Computed values

Task: estimate the SCAN result for MgCd2SSe2 (Cm, no. 8).
Answer: effective mass of electrons 0.16 mₑ